Calculations on the etch step (*Si)SiBr3 + H2O(g) → *SiH + SiBr3(OH)(g) (H2O breaking the last Si-Si back bond) on (111)-oriented silicon in which every top surface atom carries one H atom (simulation cell of 1.15 nm²) with r2SCAN+rVV10 yield a d(Si–H) of the new bond in the product of 1.50 Å.